[scalar-relativistic ωB97M-V] an isolated pair of neutral Ru and Os atoms, lowest electronic state found, head-on collision, by centre-of-mass energy (remark: not checked against measurements; lacks spin-orbit coupling, which matters here): r_min at 1 eV = 1.717 Å, r_min at 3 eV = 1.660 Å, r_min at 10 eV = 1.541 Å, r_min at 30 eV = 1.378 Å, r_min at 100 eV = 1.163 Å
[scalar-relativistic PBE0] isolated system of one neutral rhodium atom and one neutral platinum atom, lowest electronic state found, head-on collision, by centre-of-mass energy (remark: not checked against measurements): r_min at 300 eV = 0.966 Å, r_min at 1000 eV = 0.736 Å, r_min at 3000 eV = 0.541 Å
[scalar-relativistic ωB97M-V] an isolated pair of neutral Fe and Cu atoms, lowest electronic state found, head-on collision, by centre-of-mass energy (remark: not checked against measurements): r_min at 1000 eV = 0.525 Å, r_min at 3000 eV = 0.3737 Å
[scalar-relativistic LDA] isolated system of one neutral aluminum atom and one neutral gallium atom, lowest electronic state found, head-on collision, by centre-of-mass energy (remark: not checked against measurements): r_min at 1 eV = 1.778 Å, r_min at 3 eV = 1.663 Å, r_min at 10 eV = 1.441 Å, r_min at 30 eV = 1.173 Å, r_min at 100 eV = 0.894 Å, r_min at 300 eV = 0.682 Å
[scalar-relativistic LDA] isolated system of one neutral selenium atom and one neutral hafnium atom, lowest electronic state found, head-on collision, by centre-of-mass energy (remark: not checked against measurements): r_min at 300 eV = 0.900 Å, r_min at 1000 eV = 0.669 Å, r_min at 3000 eV = 0.4938 Å
[scalar-relativistic LDA] isolated system of one neutral yttrium atom and one neutral xenon atom, lowest electronic state found, head-on collision, by centre-of-mass energy (remark: not checked against measurements): r_min at 1000 eV = 0.705 Å, r_min at 3000 eV = 0.4997 Å
[scalar-relativistic ωB97M-V] isolated system of one neutral ruthenium atom and one neutral barium atom, lowest electronic state found, head-on collision, by centre-of-mass energy (remark: not checked against measurements): r_min at 1 eV = 1.841 Å, r_min at 3 eV = 1.768 Å, r_min at 10 eV = 1.629 Å, r_min at 30 eV = 1.446 Å, r_min at 100 eV = 1.206 Å, r_min at 300 eV = 0.974 Å
[scalar-relativistic PBE0] isolated system of one neutral nickel atom and one neutral strontium atom, lowest electronic state found, head-on collision, by centre-of-mass energy (remark: not checked against measurements): r_min at 1000 eV = 0.592 Å, r_min at 3000 eV = 0.412 Å
[scalar-relativistic MP2] isolated system of one neutral thallium atom and one neutral lead atom, lowest electronic state found, head-on collision, by centre-of-mass energy (remark: not checked against measurements): r_min at 300 eV = 1.082 Å
[scalar-relativistic LDA] isolated system of one neutral copper atom and one neutral tin atom, lowest electronic state found, head-on collision, by centre-of-mass energy (remark: not checked against measurements): r_min at 1000 eV = 0.624 Å, r_min at 3000 eV = 0.451 Å
[scalar-relativistic LDA] isolated system of one neutral chromium atom and one neutral rubidium atom, lowest electronic state found, head-on collision, by centre-of-mass energy (remark: not checked against measurements): r_min at 1 eV = 2.095 Å, r_min at 3 eV = 1.873 Å, r_min at 10 eV = 1.591 Å, r_min at 30 eV = 1.323 Å, r_min at 100 eV = 1.040 Å, r_min at 300 eV = 0.805 Å
[scalar-relativistic ωB97M-V] isolated system of one neutral boron atom and one neutral barium atom, lowest electronic state found, head-on collision, by centre-of-mass energy (remark: not checked against measurements): r_min at 1 eV = 1.878 Å, r_min at 3 eV = 1.706 Å, r_min at 10 eV = 1.438 Å, r_min at 30 eV = 1.179 Å, r_min at 100 eV = 0.888 Å, r_min at 300 eV = 0.635 Å
[scalar-relativistic r²SCAN] isolated system of one neutral nickel atom and one neutral antimony atom, lowest electronic state found, head-on collision, by centre-of-mass energy (remark: not checked against measurements): r_min at 1000 eV = 0.623 Å, r_min at 3000 eV = 0.4497 Å
[scalar-relativistic ωB97M-V] isolated system of one neutral helium atom and one neutral sodium atom, lowest electronic state found, head-on collision, by centre-of-mass energy (remark: not checked against measurements): r_min at 1000 eV = 0.1461 Å, r_min at 3000 eV = 0.0699 Å
[scalar-relativistic Hartree-Fock] an isolated pair of neutral Co and W atoms, lowest electronic state found, head-on collision, by centre-of-mass energy (remark: not checked against measurements): r_min at 300 eV = 0.848 Å, r_min at 1000 eV = 0.642 Å, r_min at 3000 eV = 0.4671 Å
[scalar-relativistic LDA] isolated system of one neutral oxygen atom and one neutral rubidium atom, lowest electronic state found, head-on collision, by centre-of-mass energy (remark: not checked against measurements): r_min at 1 eV = 1.486 Å, r_min at 3 eV = 1.406 Å, r_min at 10 eV = 1.245 Å, r_min at 30 eV = 1.058 Å, r_min at 100 eV = 0.841 Å, r_min at 300 eV = 0.637 Å